At the optB88-vdW level, W2S3Se in Imm2 (remark: doubtful: it includes the strain energy of another functional's geometry) shows a formation energy per atom of -0.89 eV per atom.
At the DFT (PBEsol) level, NbSe2F in Amm2 shows a formation energy per atom of -1.10 eV per atom.
At the SevenNet-0+D3(BJ) (machine-learned potential) level, AlBiO₃ in R3m shows a formation energy per atom of -1.64 eV per atom.
At the AM05 level, TaW₂ in I4/mmm (remark: doubtful: it includes the strain energy of another functional's geometry) shows a formation energy per atom of -0.10 eV per atom.
At the optB88-vdW level, Fe₃Mn₂ in Fmmm (remark: doubtful: it includes the strain energy of another functional's geometry) shows a formation energy per atom of 0.09 eV per atom.
At the r²SCAN+D3(BJ) level, In2TeSe in R3m shows a formation energy per atom of -0.54 eV per atom.
At the DFT (PBEsol) level, ordered Si₀.₂₅Ge₀.₇₅ in R3m shows a formation energy per atom of 0.01 eV per atom.